Task: estimate the r2SCAN with semicore states result for an In atom (bonded to 6 O at 2.04 to 2.35 Å) (the lower in coupling of 2 such) in amorphous In-Ga-Zn oxide (In:Ga:Zn = 3:2:1) (defect-free, quenched sample 5) (remark: such values missed their lab check, which had only other elements; a learned potential made the glass; the sign means little, as η is near 1).
Answer: C_Q(¹¹⁵In) 220 MHz

Task: estimate the HSE06 on r2SCAN geometries result for an In atom (bonded to 5 O; 3.34 Å from the defect) at an O vacancy holding two H (charge +2; as one H on metal and a hydroxyl; the missing O was bonded to 3 In; nearest metals In at 2.0 Å, In at 2.3 Å, In at 2.7 Å, Zn at 2.8 Å and In at 3.5 Å) in amorphous In-Zn oxide (In:Zn = 5:1) (remark: such values missed their lab check, which had only other elements; a learned potential made the glass).
Answer: C_Q(¹¹⁵In) 220 MHz

Task: estimate the HSE06 on r2SCAN geometries result for an In atom (bonded to 6 O; 3.57 Å from the defect) at interstitial H (charge -1; as H on metal; nearest metals In at 1.9 Å, In at 2.0 Å, Zn at 2.5 Å, Zn at 2.8 Å and In at 3.0 Å) in amorphous In-Zn oxide (In:Zn = 2:1) (remark: such values missed their lab check, which had only other elements; a learned potential made the glass; usually not the lowest form at this charge).
Answer: C_Q(¹¹⁵In) 163 MHz

Q: What does DFT (r2SCAN) give for an In atom (bonded to 6 O; 3.64 Å from the defect) at interstitial H (charge -1; as H on metal; nearest metals In at 2.0 Å, In at 2.0 Å, Ga at 3.0 Å, Ga at 3.2 Å and In at 3.5 Å) in a-InGaO (In:Ga = 2:1) (remark: such values missed their lab check, which had only other elements; a learned potential made the glass; usually not the lowest form at this charge; includes a lasting rearrangement of the glass)?
A: The C_Q(¹¹⁵In) is 93 MHz and the quadrupolar asymmetry parameter ηQ is 0.88.

Q: What does DFT (r2SCAN) give for an In atom (bonded to 6 O; 3.92 Å from the defect) at interstitial H (charge -1; as a hydroxyl; nearest metals Ga at 2.3 Å, Ga at 2.4 Å, In at 2.8 Å, In at 3.0 Å and In at 3.1 Å) in a-InGaO (In:Ga = 3:1) (remark: such values missed their lab check, which had only other elements; a learned potential made the glass; it may ionize in a larger cell; metals trap two of the electrons, and in HSE06 such forms are almost never as stable as charge +1)?
A: The C_Q(¹¹⁵In) is -228 MHz and the quadrupolar asymmetry parameter ηQ is 0.30.

Q: What does LAK on r2SCAN geometries give for an In atom (bonded to 5 O; 3.20 Å from the defect) (the higher in coupling of 2 such) at interstitial H (charge -1; as H on metal; nearest metals In at 1.8 Å, In at 2.0 Å, In at 3.1 Å, In at 3.2 Å and In at 3.2 Å) in a-In2O3 (remark: such values missed their lab check, which had only other elements; a learned potential made the glass; usually not the lowest form at this charge)?
A: The C_Q(¹¹⁵In) is 119 MHz.